At the PBEsol level, MgF2 [Pa-3] (at 10 GPa) shows an ε(0) of 10.5. Experiment gives MgF2 (P42/mnm) at ambient pressure a static permittivity of 5.1 (hundreds of MHz to tens of GHz).

According to optB88-vdW, a two-dimensional structure of PbCl₂ (lead chloride) has an electron band mass of 0.45 m_0.

At the WC level, cubic RbMgF₃ (rubidium magnesium fluoride) [Pm-3m] (on the lattice of KMgF3) shows a calculated E_gap of 7.53 eV.

At the PBE level, a two-dimensional structure of GeSSe (remark: without LO-TO splitting) shows an ω_max(Γ) of 360 cm^-1.